Calculations on tetragonal Zr8Rh [I4/mmm] with hybrid DFT (HSE06) yield a heat of formation of -0.1 eV atom⁻¹.

Calculations on Ti2MoS2Se4 [P3m1] with rev-vdW-DF2 yield a heat of formation of -1.0 eV atom⁻¹.

With DFT-PBEsol, we obtain for tetragonal Fe3Ni2 [P4/mmm] a heat of formation of 0.0 eV atom⁻¹.

Calculations on tetragonal TaMoN [P4/nmm] with PET-OMat-S (machine-learned potential) yield a heat of formation of -0.8 eV atom⁻¹.

With DFT (LDA), we obtain for tetragonal CoMn [P4/mmm] a heat of formation of -0.1 eV atom⁻¹.

With hybrid DFT (HSE06), we obtain for trigonal ScSn2N3 [P-3m1] a heat of formation of -0.1 eV atom⁻¹.

Calculations on rhombohedral Au2Cu3 [R-3m] with DFT-PBEsol yield a heat of formation of 0.0 eV atom⁻¹.

Calculations on ScWCo [Imma] with DFT (r2SCAN) (remark: doubtful: it includes the strain energy of another functional's geometry) yield a heat of formation of 0.0 eV atom⁻¹.

Calculations on tetragonal Fe3Co3Pd2 [P4mm] with MACE-MPA-0 (machine-learned potential) yield a heat of formation of 0.0 eV atom⁻¹.

With DFT (LDA), we obtain for rhombohedral ordered Cd0.2Hg0.6Mg0.2Te [R3m] a heat of formation of -0.3 eV atom⁻¹.

With rev-vdW-DF2, we obtain for orthorhombic CaAu5Ga2 [Immm] (remark: doubtful: it includes the strain energy of another functional's geometry) a heat of formation of -0.4 eV atom⁻¹.

With DFT (r2SCAN), we obtain for Ga2Al3BAs6 [Cm] a heat of formation of -0.4 eV atom⁻¹.